formula  space group  system  method  ionization potential (IP) [eV]
Hf3S3Se2Te  R3  sheet, 1 layer  rVV10  5.53